DFT results

* Hf2S3Se (Cm): PBE+D3(BJ) average Hf-site bond length (6 nearest neighbors) 2.594 Å
* Hf2 S1 Se1 Te6 W2 (Pm, monoclinic): rev-vdW-DF2 average Hf-site bond length (6 nearest neighbors) 2.810 Å
* GeHf3O8 (P2/m): PBEsol average Hf-site bond length (6 nearest neighbors) 2.078 Å
* Hf3NbO8 (P2/m): PBE average Hf-site bond length (6 nearest neighbors) 2.100 Å